Calculated properties

- gas-phase reaction SnCl3(NHEt) → SnCl3 + NHEt: PBE0-D3(BJ) (remark: not checked against measurements) bond dissociation enthalpy at 298 K 257.0 kJ/mol, reaction entropy change at 298 K, 1 bar 180 J/(mol K)
- gas-phase reaction Zn(dmap)2 → Zn(dmap) + dmap, dmap: 1-dimethylamino-2-propoxo: ωB97M(2)//PBE0-D3(BJ) (remark: not checked against measurements) bond dissociation enthalpy at 298 K 425.0 kJ/mol